Simulation summary

Formula  Symmetry  Theory  Elongation of the equilibrium shape  Flatness of the equilibrium shape  Share of the equilibrium shape on its main form of face [%]  Mean surface energy of the equilibrium shape [J/m²]  Formation energy of a 5 nm particle [eV per atom]  Sphericity of the equilibrium shape
EuZn2Sb2  P-3m1  r²SCAN+rVV10  1  1.12  80  0.50  -0.474  0.84
Gd2CH2  P-3m1, #164  DFT-r2SCAN  1  1.61  65  0.74  -0.474  0.81